Calculated properties

According to r2SCAN+rVV10, CsS(011) deposited on ZnO(11-20) has a work of separation per unit area of 0.661 J m-2, a shortest distance across the interface of 2.41 Å and a dipole-induced potential shift at the interface of -2.47 eV.

According to r2SCAN+rVV10, Cmc21 Bi2GeO5(110) on I-42d CdSiAs2(110) has a work of separation per unit area of 1.24 J m-2, a shortest distance across the interface of 1.62 Å and a dipole-induced potential shift at the interface of -1.85 eV.